{"formula": "AgZn2MnSe4", "sg": "I-42m", "xc": "r2SCAN meta-GGA", "net spin moment [μ_B/atom]": 0.50}